Calculated properties

We ran r2SCAN + T-matrix and Boltzmann transport on H_N in cubic BN (q = +2, defect density 1×10²⁰ cm⁻³, without phonon-carrier scattering) (remark: this method missed its lab check on dopants that give free carriers; the defect's scattering is probably a little low) and found that its lattice thermal conductivity at 200 K is 624 W/(m K), its lattice thermal conductivity at 400 K is 284 W/(m K) and its lattice thermal conductivity at 600 K is 232 W/(m K).
When Ru_C in 3C-SiC (defect conc. 1E20/cm³, charge 0) is calculated with r2SCAN + T-matrix and Boltzmann transport (remark: this method missed its lab check; may not be converged in the phonon mesh), the lattice thermal conductivity at 200 K is 252 W/(m K), the lattice thermal conductivity at 400 K is 163 W/(m K) and the lattice thermal conductivity at 600 K is 121 W/(m K).
When Ir_Si in Si (1 × 10²⁰ cm⁻³ neutral defects, each with 1 unpaired spin) is calculated with r2SCAN + T-matrix and Boltzmann transport (remark: this method missed its lab check; leaves out scattering by the defect's spin or reorientation; rough, as its electronic state depends on the k-points), the lattice thermal conductivity at 200 K is 59.7 W/(m K), the lattice thermal conductivity at 400 K is 39.2 W/(m K) and the lattice thermal conductivity at 600 K is 29.9 W/(m K).
When Al on Zn's site in ZnInGaO4 [R3m] (ordered model, charge +1, no free-carrier scattering, 1e20 defects/cm³, averaged over directions) is calculated with HSE06 (partly with r2SCAN force constants) + T-matrix and Boltzmann transport (remark: the same calculation in r2SCAN missed its lab check on dopants that give free carriers; the defect's scattering is probably a little low; the real, disordered material conducts heat much less well), the lattice thermal conductivity at 200 K is 38.6 W/(m K), the lattice thermal conductivity at 400 K is 16.6 W/(m K) and the lattice thermal conductivity at 600 K is 10.6 W/(m K).